First-principles data

We ran HSE06 on r2SCAN geometries on an O atom (bonded to 3 In and 1 Ga; 3.60 Å from the defect) at interstitial H (charge +1; as a hydroxyl; nearest metals In at 2.7 Å, In at 2.7 Å, Ga at 2.8 Å, In at 2.8 Å and In at 2.9 Å) in amorphous In-Ga-O with In:Ga = 1:1 (remark: such values missed their lab check; a learned potential made the glass; includes a lasting rearrangement of the glass) and found that its ¹⁷O quadrupole coupling C_Q (eQV_zz/h) is 2.34 MHz.
When a single Nb adatom on Cu(111) (unreacted with the surface) is calculated with r2SCAN+rVV10 (remark: this method missed its lab check), the single-atom adsorption strength relative to the gas-phase atom (higher = more strongly bound) is 3.43 eV.
When the aqueous cleavage of the Ti-N bond of Ti(NH2)3-NHTi(NH2)3 (a cluster model of a nitrogen-rich nitride of Ti) by HF with H3O⁺ (route starting with metal binding of the new group, in 1 M pre-associated etchant with 3 extra explicit solvent waters) is calculated with ωB97M-V/SMD//B3LYP-D4 (remark: this method missed its lab check; the vibrations don't confirm a saddle; includes the metal's uptake of water; the metal may hold too few waters; forms with a further bridge, which can be much lower, were left out), the ΔG‡ for Ti-N bond cleavage via TS3 measured from the separated reactants at 25 °C is -452.9 kJ mol⁻¹.
When the gas-phase reaction AlH2(vinyl) → AlH + C2H4 is calculated with ωB97M-V (remark: not checked against measurements), the enthalpy of activation at 298 K (one step) is 278.8 kJ mol⁻¹, the ΔG^‡ for one step at 298 K, 1 bar is 280 kJ mol⁻¹, the ΔG^‡ for one step at 500 K, 1 bar is 280 kJ mol⁻¹, the ΔG^‡ for one step at 700 K, 1 bar is 281 kJ mol⁻¹ and the one-step entropy change on activation at 298 K and 1 bar is -2 J/(mol K).
When Al(CH3CH(CH2)CH3)I adsorbed on Al-terminated Al3Ti(110) is calculated with r2SCAN+rVV10//rev-vdW-DF2 (remark: the same calculation in rev-vdW-DF2 missed its lab check; some starts fell apart, so it may be short-lived), the formation energy ΔEf with respect to solid aluminum and gaseous CH4, HI and H2 is 0.29 eV.
We ran HSE06 on r2SCAN geometries on an In atom (neighbours O at 2.09, 2.09, 2.11, 2.23, 2.29 and 2.59 Å; nearest metal Zn at 2.89 Å; 4.53 Å from the defect) at interstitial H (charge 0; as H on metal; nearest metals Zn at 1.8 Å, Zn at 1.8 Å, Zn at 2.9 Å, Zn at 3.1 Å and In at 3.6 Å) in amorphous In-Zn-O with In:Zn = 1:1 (remark: a learned potential made the glass; this method's Ga and In couplings were 30 to 70% too small in two measured radicals; the isotropic part lacks core polarization; this form is never the stable one in HSE06) and found that its isotropic hyperfine constant A_iso of ¹¹⁵In is -23.5 MHz, its smallest-magnitude principal value of the ¹¹⁵In hyperfine tensor is -21.9 MHz, its ¹¹⁵In hyperfine coupling tensor principal component (intermediate in magnitude) is -24.2 MHz and its A_max(¹¹⁵In) (hyperfine principal value of largest magnitude) is -24.4 MHz.
We ran r2SCAN-D4//ωB97X-D3(BJ) on the pre-reaction complex of the gas-phase oxidative addition Co(CO)3 + N2H4 → Co(NH2)2(CO)3 (total electron spin 1/2) (remark: not checked against measurements) and found that its enthalpy relative to the separated reactants at 298 K is -96.5 kJ mol⁻¹.
We ran harmonic transition-state theory on rev-vdW-DF2 on *CH2C(CH)O → *CH2CCH + *O on NiSi2(111) (Si-terminated) (remark: this method missed its lab check on barriers) and found that its log10(k1/s⁻¹), forward step, T = 200 °C is 1.9, its log10(k1/s⁻¹), forward step, T = 300 °C is 4.0, its log10(k1/s⁻¹), forward step, T = 400 °C is 5.5 and its log10 of the reverse reaction rate per site in s⁻¹ at unit coverages and 300 °C is 6.7.
We ran HSE06 on r2SCAN+rVV10 geometries on a superlattice of alternating rutile TiO2 and GeO2 layers in the (001) orientation (1 and 1 cation planes in turn, stress-free, space group Cmmm) (remark: not checked against measurements) and found that its calculated E_gap is 2.93 eV.
We ran RPBE//rev-vdW-DF2 on breakdown of RuCl2(CO)3 already adsorbed on ruthenium (0001) into RuCl2(CO)2* and CO* (remark: this method puts whole depositions too far uphill) and found that its ΔE of reaction with adsorbates at infinite separation is -0.65 eV.
We ran transition-state theory on rev-vdW-DF2//r2SCAN+rVV10 on hexamethyldisilazane adsorbed on clean molybdenum (110) surface (lateral cell area: 1.12 nm²) (remark: this method missed its lab check on desorption) and found that its kB T² d ln k_des/dT for molecular desorption at 250 °C is 0.85 eV, its log10 of the rate coefficient for molecular desorption in s⁻¹ at 150 °C is 9.4, its log10 of the rate coefficient for molecular desorption in s⁻¹ at 250 °C is 11.3 and its log10 of the rate coefficient for molecular desorption in s⁻¹ at 350 °C is 12.6.
We ran DLPNO-CCSD(T)/CBS//B3LYP-D4 plus ωB97M-V/SMD solvation on H3O⁺-mediated Al–N bond hydrolysis in Al(OH)2(H2O)–NHAl(OH)2(H2O) (AlN cluster model) in aqueous solution (3 additional explicit water molecules, 1 M etchant, hydrolysis) (remark: this method missed its lab check; the metal has fewer neighbors than in many solids, so may react far more easily than its film; the metal may hold too few waters; ωB97M-V's barriers on metals are below measured ones; forms with a further bridge, which can be much lower, were left out) and found that its effective activation Gibbs energy at 25 °C (maximum rise above the lowest preceding minimum, reactants included) is 64.3 kJ mol⁻¹ and its log₁₀(k_TST/s⁻¹) per bond (25 °C, [etchant] = 1 M) is 1.5.
We ran r2SCAN on an O atom (bonded to 4 In; 3.26 Å from the defect) (the lower in coupling of 2 such) at an O vacancy (charge +2; the missing O was bonded to 4 In; nearest metals In at 2.2 Å, In at 2.5 Å, In at 2.9 Å, In at 3.0 Å and In at 3.6 Å) in amorphous In2O3 (remark: such values missed their lab check; a learned potential made the glass) and found that its ¹⁷O quadrupole coupling C_Q (eQV_zz/h) is -2.95 MHz and its EFG asymmetry parameter η is 0.20.
We ran B3LYP-D4/C-PCM on water-solvated Si(SiH3)(OH)2-SiH3 (unreacted, with the bond to be attacked shown as a dash) and found that its d(Si–Si) for the bond to the leaving group is 2.353 angstrom.
We ran LDA on r2SCAN+rVV10 geometries on a shorted capacitor of polar (Pca21) Hf0.5Zr0.5O2 (111) between Ru(0001) electrodes (6 cation planes thick, ordered alloy, hcp Ru strained to fit the film, abrupt single-domain model, polarization counted from cubic fluorite, with 1 O added for each outermost cation at its top interface, polarized away from the top interface) (remark: the same calculation in HSE06 missed its lab check) and found that its electron injection barrier at the electrode from which the polarization points away is 2.21 eV, its electron barrier height for polarization directed toward the interface is 1.72 eV, its depth of the valence-band maximum below the electrode Fermi level (P away from the interface) is 1.70 eV and its Schottky barrier for holes ΦBp (P toward the contact) is 2.19 eV.
We ran r2SCAN+rVV10 on O/Al(100) with 6.3 O atoms nm⁻² adsorbed on the originally clean surface (lateral cell area of 1.27 nm²) (remark: a rebuilt layer, which a real surface needn't reach) and found that its initial-state mean Bader charge of the surface aluminum atoms that go on to bond 1 added O is 0.00 e, its avg. Bader partial charge, surface Al carrying 1 added O, after modification is 0.61 e, its mean d(Al–Al) of intact back bonds, pre-modification, surface Al receiving 1 added O is 2.839 angstrom and its mean interatomic distance along intact Al–Al back bonds in the modified surface, for surface Al binding 1 added O is 2.987 angstrom.